Simulation summary

Calculations on a Zn atom (bonded to 4 O at 1.89 to 2.04 Å) in amorphous Ga-Zn oxide (Ga:Zn = 1:1) (defect-free, quenched sample 4) with r2SCAN with semicore states (remark: such values missed their lab check; a learned potential made the glass) yield a C_Q (e²qQ/h) of ⁶⁷Zn of 13.2 MHz. Calculations on a defect pair of an yttrium substitutional on lanthanum and an yttrium substitutional on lanthanum in hexagonal La2O3 (space group P-3m1) (charge 0, atom: Y with 7 O at 2.24 to 2.74 Å, part of the defect) with r2SCAN ΔSCF (remark: such values missed their lab check, which had only other elements) yield an Y 3d core-level binding energy shift relative to substitutional Y on the La site in charge state 0 of -0.03 eV, an initial-state contribution to the Y 3d core-level shift relative to substitutional Y on the La site in charge state 0 of -0.05 eV and a final-state contribution to the Y 3d core-level shift relative to Y on the La site in charge state 0 of 0.02 eV. Calculations on a surface Ti atom (bonded to 7 Si, and to O and C of the adsorbate; level with the adsorbate-free surface's top heavy atom) beside intact adsorbed COS on bare (001) surface of C54-TiSi2 (adsorbed at a surface density of 0.64 × 10¹⁴ per cm²) with PBEsol ΔSCF on r2SCAN+rVV10 geometries (remark: its lab check passed, but had no case like this; the thin slab distorts; the surface is metastable, as it has a lower form; partly dissociated, with a bond stretched by over 18%) yield a Ti 2p3/2 BE shift from the substrate signal of 0.62 eV. Calculations on a gold substitutional on gallium in β-Ga2O3 (charge +1, spin 1/2, on the Ga site with 6 O at a mean 2.00 Å, about C1 symmetry, nucleus: Au with 6 O at 1.99 to 2.25 Å, part of the defect and with the most spin) with DD-PBE0 on HSE06 geometries yield a Voronoi spin population of the atom of 0.395 electrons. With ωB97M-V/C-PCM//B3LYP-D4, we obtain for the Hf-N bond-breaking reaction in wet etching of an oxidized hafnium nitride surface (modeled as the cluster Hf(OH)3-NHHf(OH)3) by aqueous HF2⁻ (3 additional explicit water molecules, 1 M etchant, pathway in which the metal first binds the incoming group) (remark: this method missed its lab check; no saddle was found, so a constrained structure stands in for it; includes the metal's uptake of water; the metal may hold too few waters; forms with a further bridge, which can be much lower, were left out) a Gibbs free energy of TS3 (Hf-N bond cleavage) relative to the separated reactants at 25 °C of -231.5 kJ/mol. Calculations on the gas-phase ligand exchange SiF4 + SiH2I2 → SiF3I + SiH2FI with ωB97M-V//ωB97X-D3(BJ) (remark: not checked against measurements) yield a H(products) − H(reactants) at 298 K of 23.4 kJ/mol, a Gibbs free energy of reaction at 100 °C and 1 bar of 15.7 kJ/mol, a Gibbs free energy of reaction at 200 °C and 1 bar of 13.4 kJ/mol, a Gibbs free energy of reaction at 300 °C and 1 bar of 11.0 kJ/mol and a Gibbs free energy of reaction at 400 °C and 1 bar of 8.7 kJ/mol. With DFT-r2SCAN, we obtain for an N dangling bond backed by two Si and one Ga, with the N replaced by O, near the Si3N4/polar Al0.25Ga0.75N interfaces (1.4 Å inside a-Si3N4, from interface 1, the metal face (0001) of Al0.25Ga0.75N against Si3N4) (remark: one site in one model; one charge is only metastable; the glass itself may hold the carrier; the defect moves or rebonds away from this site; its depth differs with its charge; the same calculation in HSE06 missed its lab check) a trap energy E_T − E_V for the 0/-2 transition, with respect to the Al0.25Ga0.75N valence band of 3.23 eV. With DFT-HSE06, we obtain for interstitial H near the pseudomorphic Al0.5Ga0.5N/GaN(0001) interface (distance 6.3 Å into the Al0.5Ga0.5N from interface 1, Ga-face GaN(0001) against Al0.5Ga0.5N, bonding: 1 Ga + 1 N at q = +1, 1 Al + 2 Ga at q = -1) (remark: one site in one model; a metastable level; the H stays a proton, with its electrons on the stack's own atoms; its depth differs with its charge; this method missed its lab check; includes rebonding) a Franck–Condon (vertical) charge transition level, -1 → 0, above the GaN valence band edge of 0.97 eV, an ionic relaxation energy in charge state 0 after a vertical transition from charge state -1 of 1.03 eV and a configuration coordinate displacement ΔQ for the 0/-1 transition of 5.4 amu^½ Å. Calculations on N on O's site near the interface of SiO2 on the polar faces of GaN (1.2 Å into the amorphous SiO2 from interface 2, the N face, (000-1), of GaN against SiO2, at a site bonded to 2 Si) with HISS (remark: one site in one model; shallow levels aren't counted; includes a wider rearrangement of the stack) yield a thermodynamically stable charge state for E_F at the GaN valence band maximum of 2 e and a stable charge state at the CBM of GaN of -1 e. With PBEsol on HSE06 geometries, we obtain for a defect pair of a lithium substitutional on gallium and a calcium substitutional on gallium in GaN (net charge -2, electron spin 1/2, roughly Cs local symmetry) a total spin population on the Ca atoms of 0.04 electrons, a total spin population on the Ga atoms of 0.00 electrons, a total spin population on the Li atoms of 0.00 electrons and a total spin population on the N atoms of 0.95 electrons. Calculations on B in place of one Al atom 2.9 Å below the Al-terminated NiAl(100) surface with rev-vdW-DF2 yield a vertical position of B above the clean surface's outermost atoms of -3.36 Å, a deviation of the boron atom from the regular lattice position of 0.56 Å, a distance between B and the closest Ni atom of 2.11 Å, a distance between B and the closest Al atom of 2.42 Å, a Bader effective charge of B of -0.26 e and a max. host atom displacement of 0.67 Å. Calculations on CaTiO3 in the perovskite structure with 1 Na and 1 Nb substituting for Ca and Ti, respectively, per 8 f.u. (single quasirandom supercell with P1 symmetry at zero stress, pseudocubic axes a, b, c from shortest to longest) with DFT-PBEsol (remark: not checked against measurements; the perovskite cell's tilts and polarity may come from its cation order; the cell is polar, so this may be a frozen ferroelectric's response; includes local shifts around the defects) yield a P_ion (formal charges) of 13.2 μC/cm². Calculations on a Si atom (in C2H8NSi; bonded to 2 H and N, and to F of the surface) of reacted SiH3(NMe2) (split into C2H8FNSi (with F from the slab, with no bond to the surface) and H (on Si)) on F–Si(100)(2×1) with one Si–F bond per dimer atom (adsorbed at a surface density of 0.85 × 10¹⁴ per cm²) with PBEsol ΔSCF on r2SCAN+rVV10 geometries (remark: not checked against measurements; other products may be lower) yield a core-level Si 2p3/2 binding-energy shift (relative to Si bonded to 3 H and N in gaseous SiH3(NMe2)) of 0.51 eV. With DFT-r2SCAN, we obtain for F on O's site in amorphous In2O3 (charge +1, as a fluoride ion, with F bonded to In at 2.17 Å, In at 2.41 Å, In at 2.60 Å) (remark: a learned potential made the glass) a highest harmonic frequency from a partial Hessian of the defect atoms only of 328 cm⁻¹ and a Bader charge q_Bader of that F of -0.80 e. Calculations on a rearranged form of bare β-Si3N4(0001), after replacing 4.0 N per nm² by 3 Br each (1.50 nm² cell) with r2SCAN+rVV10 (remark: a rebuilt layer, which a real surface needn't reach; from a provisional projection) yield a mean ICOHP per Br-Si bond, added Br with 1 Si neighbors of -6.87 eV and an ICOBI-derived mean bond order of Br–Si bonds formed by added Br having 1 Si in the first coordination shell of 0.90. Calculations on gas-phase ligand exchange between TaHI4 and BH3 to form TaH2I3 and BH2I with CCSD(T)//ωB97X-D3(BJ) (remark: not checked against measurements) yield a H(products) − H(reactants) at 298 K of 63.1 kJ/mol. With B2GP-PLYP-D3(BJ)//ωB97X-D3(BJ), we obtain for gaseous MnCp(CO)(N2) (name: carbonyl(cyclopentadienyl)(dinitrogen)manganese) (remark: the singlet is spin-contaminated, so the true gap may differ much; a ground state's spin is unsure; spin-contaminated) an electronic energy of the singlet state with respect to the triplet state of -0.18 eV. Calculations on a bismuth substitutional on sulfur in sphalerite (ZnS) (at the chemical-potential limit giving the lowest formation energy, Δμ(Bi) = 0 eV, Δμ(S) = -1.97 eV (elemental references)) with r2SCAN with HSE06 band edges (remark: an unsure finite-size correction; not checked against measurements) yield a ΔE_f(q = +4) with the Fermi energy at the VBM of 1.08 eV and a ΔE_f(q = +3) with the Fermi energy at the VBM of 0.68 eV. With DD-r2SCAN, we obtain for interstitial H in BN (space group F-43m) (net spin 1 μB at charge 0 and 0 μB at charge -1, in a metastable form at charge 0) (remark: such values missed their lab check) a vertical optical emission energy, conduction band to defect, charge 0 before capture of 1.22 eV, a vertical photoionization energy for electron emission from charge state -1 of 4.42 eV, a vertical emission energy for radiative hole capture at charge state -1 of 2.26 eV and a vertical optical ionization energy, hole to the valence band, initial charge state 0 of 5.45 eV. With ωB97X-D3(BJ), we obtain for the transition state of the gas-phase oxidative addition Ir(Me-amd)(CO)2 + H2O → IrH(Me-amd)(OH)(CO)2 (singlet path; Me-amd: N,N'-dimethylacetamidinate) an imaginary frequency ν‡ (absolute value) of 1364 cm⁻¹ and a sum of Hirshfeld atomic charges Σq over the fragment from reactant 1 of 0.09 e. Calculations on the reaction Si-O + H2S → Si-SH + H-O of one molecule with one Si-O bond in porous organosilicate glass (SiCOH) with two methyl groups to three Si (modelled as Si27C18O45H54) (at one 1.63 Å bond picked as typical, with the attacked Si bonded to 3 O and 1 C, and the leaving O to 2 Si at an angle of 143° to the bond) with r2SCAN+rVV10 (remark: this method missed its lab check on reaction energies; the glass is a bond-switching model) yield a ΔG of reaction at 25 °C, 1 bar per gas of 1.33 eV, a ΔG of reaction at 400 °C, 1 bar per gas of 1.92 eV and a ΔG of reaction at 900 °C, 1 bar per gas of 2.65 eV. Calculations on the gas-phase proton-transfer reaction Sn(CH3)4 + CH3OH → Sn(CH3O)(CH3)3 + CH4 with PBE0-D3(BJ)//ωB97X-D3(BJ) (remark: the same calculation in ωB97M-V missed its lab check on activation energies) yield an activation enthalpy ΔH‡ at 298 K for the singlet pathway from isolated reactants of 123.6 kJ/mol. Calculations on zinc blende AlN with As on 8.33% of the anion sites (no applied stress or strain, modeled with an Al48N44As4 cell) with r2SCAN+rVV10 (remark: the same calculation in HSE06 missed its lab check) yield a calculated band gap E_g (counting any defect levels) of 1.54 eV. With PBEsol on HSE06 geometries, we obtain for a defect pair of a nitrogen substitutional on oxygen and a hafnium substitutional on zirconium in m-ZrO2 (charge 0, spin 1/2, on the O site with 3 Zr at a mean 2.09 Å, about C1 symmetry, nucleus: Zr with 6 O at 2.04 to 2.27 Å and 1 N at 2.20 Å, 2.2 Å from the atom with the most spin) (remark: this charge is never the stable one; the isotropic part is numerically unsure by about 3 MHz; the isotropic part lacks core polarization) an a_iso(⁹¹Zr) of 8.78 MHz. Calculations on an S atom (bonded to H and C, and to 2 Ta of the surface) of intact adsorbed EtSH on bare Ta(110) (coverage 0.81 per nm²) with PBEsol ΔSCF on r2SCAN+rVV10 geometries (remark: its lab check passed, but had no case like this; at best metastable, as a reacted form is lower) yield a binding energy of the S 2p3/2 photoemission line (zero at the Fermi level, calibrated using one measured line) of 163.79 eV. Calculations on the gas-phase silylation MoH2Cp2 + Si2Cl6 → MoH(SiCl3)Cp2 + SiHCl3 with ωB97M-V//ωB97X-D3(BJ) (remark: not checked against measurements; part of the path wasn't followed, so the barrier may be higher) yield an activation enthalpy ΔH‡ at 298 K for the singlet pathway from isolated reactants of 80.3 kJ/mol. Calculations on a Ga atom (bonded to 4 O at 1.83 to 1.86 Å) in amorphous GaZnO_x (Ga/Zn = 2/1) (undefected host, quenched structure no. 6) with LAK on r2SCAN geometries (remark: such values missed their lab check; a learned potential made the glass) yield a ⁷¹Ga NMR quadrupolar coupling parameter C_Q of 18.1 MHz. With DFT-r2SCAN, we obtain for a Zn atom (bonded to 4 O; 3.65 Å from the defect) at interstitial H (charge -1; as a hydroxyl; nearest metals Zn at 2.4 Å, Zn at 2.4 Å, Zn at 2.7 Å, Zn at 2.9 Å and Ga at 3.3 Å) in amorphous GaZnO_x (Ga/Zn = 1/2) (remark: not checked against measurements; a learned potential made the glass; metals trap two of the electrons, and in HSE06 such forms are almost never as stable as charge +1; includes a lasting rearrangement of the glass; without the cell's charged background, about 0.2 eV higher per unit of positive charge; with the core hole its sign may differ) an initial-state ΔBE(Zn 1s) vs. the Zn mean in the defect-free film of -0.10 eV and an initial-state contribution to the Zn 1s binding energy shift, referenced to the same atom with no defect present of 0.12 eV. Calculations on the reaction Si2Cl6* → 2 SiCl3* on Si-terminated tetragonal MoSi2(112) precovered with 2.4 (CH3)3CN per nm² (1.65 nm² cell) with harmonic transition-state theory on RPBE//rev-vdW-DF2 (remark: only an estimate, as no saddle converged; may be too fast, as any rise to the separated fragments isn't counted) yield a log10 of the reactive sticking coefficient at 300 °C, neglecting site blocking by the layer of -26.6. With DFT-r2SCAN, we obtain for Mg substituting for Si at the Si core of an intrinsic (vacancy-type) Frank partial in SiC (space group P63mc) (4H polytype, b = 1/4[0001], line direction ⟨11-20⟩, fault plane (0001), lowest-energy core found, one defect every 12.3 Å along the line) (remark: not checked against measurements) a +1/0 charge-state transition energy at the dislocation core, referenced to the bulk valence band edge of 0.62 eV, a 0/-1 charge-state transition energy at the dislocation core, referenced to the bulk valence band edge of 1.32 eV, a charge transition level ε(+1/0) in the bulk, relative to the VBM of 0.06 eV, a charge transition level ε(0/-1) in the bulk, relative to the VBM of 0.43 eV and a charge transition level ε(-1/-2) in the bulk, relative to the VBM of 0.89 eV. With DFT-r2SCAN, we obtain for oxygen vacancy (V_O) in the vicinity of the Al2SiO5/GaN(0001) interface (2.5 Å deep in amorphous Al2SiO5, from the N-face GaN(000-1) interface (no. 2), at a site with bonds to 1 Al and 1 Si) (remark: one site in one model; a nearby site is lower; a lower state of another sort isn't counted; not converged with the cell's size; a lower structure may be missing; the same calculation in HSE06 missed its lab check) an effective correlation energy U for defect charge q = +1 of -0.16 eV. With PBE0-D3(BJ)//ωB97X-D3(BJ), we obtain for dissociative electron ionisation of isolated Cr(CO)4(NH3) (products: Cr(CO)4, NH3⁺, 2 e⁻) (remark: not checked against measurements) a thermodynamic threshold energy at 0 K of 11.39 eV.